[binary-encounter-Bethe (BEB) theory on Hartree-Fock orbitals with an ωB97M-V threshold] gaseous VO(OEt)3, name: triethoxooxovanadium (remark: not checked against measurements): electron-impact TICS at 10 eV = 0.0152 Å², electron-impact TICS at 12 eV = 0.207 Å², electron-impact TICS at 15 eV = 1.41 Å², electron-impact TICS at 20 eV = 5.91 Å², electron-impact TICS at 30 eV = 13.7 Å², electron-impact TICS at 50 eV = 21.0 Å²
[ωB97M-V/C-PCM//B3LYP-D4] aqueous Si–N bond cleavage in Si(OH)3-NHSi(NH2)3 (Si3N4 cluster model) by H2O with the assistance of H3PO4, with 3 extra explicit water molecules and 1 M etchant, via an associative route (remark: this method missed its lab check; in ωB97M-V/SMD it lies below a neighboring minimum, so is no barrier from that side): Gibbs free energy change from the isolated reactants to the second transition state (hydrogen transfer) at 25 °C = 46.6 kJ mol⁻¹
[LC-ωPBE-D3(BJ)/SMD//B3LYP-D4] the aqueous cleavage of the Si-N bond of Si(OH)2F-NHSiH3 (a cluster model of silicon nitride) by OH⁻ with N(CH3)4⁺, 3 further explicit waters, etchant at 1 mol/L, its parts already together, associative path (remark: this method missed its lab check): ΔG(separated reactants → reactant complex) at 25 °C = -35.7 kJ mol⁻¹, relative Gibbs free energy of TS1 (Si-O bond forming and 2 H transfers, 25 °C, separated reactants set to zero) = 30.9 kJ mol⁻¹, relative free energy ΔG of the adduct IM1 at 25 °C (separated reactants taken as zero) = -26.2 kJ mol⁻¹, Gibbs free energy change from the isolated reactants to the second transition state (hydrogen transfer) at 25 °C = 11.8 kJ mol⁻¹, G(INT2, adduct) − G(separated reactants) at 25 °C = 6.1 kJ mol⁻¹, Gibbs energy ΔG at 25 °C of the third intermediate (an adduct) referenced to infinitely separated reactants = -4.9 kJ mol⁻¹
[r2SCAN] Al-site-doped AlAs (F-43m) with 3.4×10²⁰ Mg atoms per cm³ (1.56% of that sublattice), periodic dopants in charge state q = 0, undoped lattice parameters from r2SCAN, w/o SOC (remark: not checked against measurements): host-core-aligned shift of the valence band maximum (VBM) with doping = 0.056 eV, fraction of spectral weight preserved at the valence band edge = 90 %, Mg character of the VBM = 0.7 %, dopant-induced CB edge shift (host-core reference) = 0.025 eV, conduction-band-edge spectral weight after doping = 99 %, Mg share of the CB edge = 0.2 %
[r2SCAN] interstitial nitrogen at the coincidence interface joining Si-terminated CoSi2(111) and Ta-terminated WC-type TaN(0001), 1 solute per 0.86 nm², 7:12 surface unit cell match, twist angle 10.9°, TaN strain -2.2% and -2.2% (remark: this method missed its lab check; an idealized interface, with no sites tried inside the TaN; the conductor would break within itself first): Rice-Wang ΔW_sep per solute, solute retained on the cleaved CoSi2 surface (< 0 embrittling) = 0.91 eV, shift in the work of separation per unit interface area due to segregation, for cleavage leaving the solute on CoSi2 = 0.17 J/m²
[r2SCAN] W on Ga's site near the interface of amorphous HfO2 on amorphous InGa3Zn2O8, 0.9 Å into the amorphous InGa3Zn2O8 from interface 2, at a site bonded to 4 O (remark: one site in one model; includes a wider rearrangement of the stack; not converged with the cell's size): effective correlation energy U (negative for negative-U behavior), charge state +2 = 0.59 eV
[HSE06] alpha-quartz silica (space group No. 154), (As(Si) + S(O)) complex, charge 0, spin 1/2, about C1 symmetry, nucleus: O with 2 Si at 1.61 Å, 6.27 Å from the atom with the most spin: ¹⁷O A_iso = -5.24 MHz, electron–nuclear dipolar coupling constant T for ¹⁷O (A∥ = A_iso + 2T) = -1.55 MHz, eQV_zz/h at the ¹⁷O nucleus = -5.14 MHz, EFG asymmetry (V_xx − V_yy)/V_zz = 0.32, N↑ − N↓ in the atom's Voronoi cell = 0.009 electrons, site-projected net spin of s character (PAW sphere) = 0.001 electrons
[RPBE on rescaled r2SCAN geometries] added fluorine atom in amorphous Ta50C25N25, in one cell, at the highest saddle of the easiest endless path, with nearby atoms Ta 2.10, Ta 2.16, N 2.23, N 2.25, Ta 2.40, Ta 2.57 Å away, without zero-point energy (remark: not checked against measurements; an unconverged hop may be higher; for H in metallic glasses such barriers are mostly above the measured ones; a learned potential made the glass): energy barrier to permeation per permeating atom measured from gas-phase F2 = -0.42 eV
[r2SCAN molecular dynamics] alumina (Al2O3), Al primary knock-on atom (PKA), corundum lattice, primary knock-on atom with 6 bonds to O, 190-atom simulation cell at 0 K, initial velocity along [0.22 -0.47 0.25 1], 41° off the direction of a bond partner, impact parameter 0.7 Å for the Al atom 2.6 Å ahead (remark: not checked against measurements): stored energy of the relaxed damage for a recoil energy of 39.1 eV = 3.71 eV, stored energy of the relaxed damage for a recoil energy of 42.8 eV = 3.71 eV
[RPBE at r2SCAN's lattice] 4H-silicon carbide, (B(C) + Cl(C)) complex, 4H polytype, -1 charge state, C1 symmetry: ⟨d(B–Si)⟩ over 4 Si neighbors of the defect B = 1.896 Å
[rev-vdW-DF2] surface step CH2C(O)CHC(CH2)O* + O* → CH2C(O)CHC(CH)O* + OH* on the (111) face of platinum (remark: not checked against measurements): reaction energy relative to isolated adsorbed species, without coadsorbate interactions = 0.17 eV
[ωB97M-V/SMD//B3LYP-D4 with 12 explicit outer waters plus a DLPNO-CCSD(T) correction found without them] the aqueous equilibrium [Bi(NO3)(H2O)7]²⁺ + NO3⁻ ⇌ [Bi(NO3)2(H2O)4]⁺ + 3 H2O, ligand, in any protonation state: nitrate (remark: the same calculation in ωB97M-V/SMD missed its lab check; the method's mean absolute error on like measurements is 2.3 log units; a species often fell apart among outer waters; a structure keeps a stray imaginary mode): log₁₀ K_bind (25 °C) = 5.9